Q: What does MACE-MPA-0 (machine-learned potential) give for La₃Y₂LuSb₃Bi₃ [Cm]?
A: The lowest ω_opt(Γ) (< 0 if imaginary) is 55.10 cm-1.

Task: estimate the HSE06+D3(BJ) result for YBiO₂I₂ [P4mm] ((001)-plane biaxial strain: +1%).
Answer: lowest ω_opt(Γ) (< 0 if imaginary) 51.64 cm-1

Task: estimate the PBEsol result for Y₂CoRu₃P₄ [C222] ((001)-plane biaxial strain: +2%).
Answer: lowest ω_opt(Γ) (< 0 if imaginary) 93.58 cm-1

Q: What does rVV10 give for H₂InCl₅ [P1]?
A: The lowest ω_opt(Γ) (< 0 if imaginary) is 50.95 cm-1.

Task: estimate the r2SCAN result for Y₂In₃Ga₃N₈ [P3m1].
Answer: lowest ω_opt(Γ) (< 0 if imaginary) 29.78 cm-1, Tr(κL)/3 at room temperature 23.57 W m-1 K-1, κph(300 K) perpendicular to the c axis 30.57 W m-1 K-1, lattice contribution to the c-axis thermal conductivity at room temperature 9.554 W m-1 K-1 and average κL at room temperature (isotopically pure) 23.95 W m-1 K-1

Task: estimate the r2SCAN result for Ti₂CoAl₃ [R3̄m].
Answer: lowest ω_opt(Γ) (< 0 if imaginary) 116.7 cm-1

Q: What does BEEF-vdW give for TiCuZnIn [F4̄3m]?
A: The lowest ω_opt(Γ) (< 0 if imaginary) is 129.5 cm-1.

Task: estimate the r2SCAN result for Ga₄P₂AsSb [P3m1].
Answer: lowest ω_opt(Γ) (< 0 if imaginary) 44.44 cm-1

Q: What does r2SCAN give for RbNaAu₄P₂ [I4̄]?
A: The lowest ω_opt(Γ) (< 0 if imaginary) is -44.14 cm-1.

Task: estimate the HISS result for Fr₄Na₄Te₃Se [I4mm].
Answer: lowest ω_opt(Γ) (< 0 if imaginary) 28.31 cm-1

Q: What does HSE06+D3 give for SO2Cl2 [Fdd2] (at 4 GPa) (remark: doubtful: it relaxed to a cell whose proportions differ from the given one's by over 8%)?
A: The lowest ω_opt(Γ) (< 0 if imaginary) is -52.99 cm-1.

Q: What does r2SCAN give for Mn2FeIn [F-43m] (remark: not the ground state)?
A: The lowest ω_opt(Γ) (< 0 if imaginary) is 142.8 cm-1.

Q: What does HSE06 give for VMoF₆ [R3̄] (uniaxial strain ∥ [112̄0]: +1.5%)?
A: The lowest ω_opt(Γ) (< 0 if imaginary) is 94.96 cm-1.

Task: estimate the PBEsol result for Pb₆SSe₅ [C2/m] ((100) in-plane biaxial strain of +1%, no out-of-plane cell relaxation).
Answer: lowest ω_opt(Γ) (< 0 if imaginary) 26.90 cm-1

Task: estimate the HSE06+D3(BJ) result for HSbS₂ [C2/m].
Answer: lowest ω_opt(Γ) (< 0 if imaginary) -51.46 cm-1

Q: What does WC give for Nb₃Zn [Pm3̄m]?
A: The lowest ω_opt(Γ) (< 0 if imaginary) is 177.7 cm-1.